First-principles data

formula & system & theory & remark & result \\
\hline
gallium nitride & Pt$_{Ga}$, spin state with total moment 2 μB for defect charge +1 and 3 μB for defect charge 0 & HSE06 + one-dimensional multiphonon theory & other routes probably dominate; such values missed their lab check badly, and real capture can be far faster & direct non-radiative multiphonon capture cross-section for electrons at 300 K, defect initially in charge state +1 3.3e-23 cm²; direct non-radiative multiphonon capture cross-section for electrons at 150 K, defect initially in charge state +1 3.9e-24 cm²; direct non-radiative multiphonon capture cross-section for electrons at 450 K, defect initially in charge state +1 4.1e-22 cm²; direct multiphonon electron capture coefficient at 300 K for the defect in charge state +1 8.7e-16 cm³/s; activation energy of the electron capture cross-section near 300 K, charge state +1 0.13 eV \\
anatase cell of 16 TiO$_2$ units in which lead replaces 1 of the titanium atoms and 1 oxygen atom is missing & most stable configuration found, fully relaxed, Pm symmetry, ideal anatase axes, a ≤ b & PBEsol on r2SCAN+rVV10 geometries & not checked against measurements & mean Born dynamical charge of titanium in the a direction 6.22 e; average Born dynamical charge of Ti along b 6.40 e; site-averaged BEC of Ti along c 5.56 e; mean Born dynamical charge of lead in the a direction 2.51 e; average Born dynamical charge of Pb along b 4.24 e; site-averaged BEC of Pb along c 3.36 e \\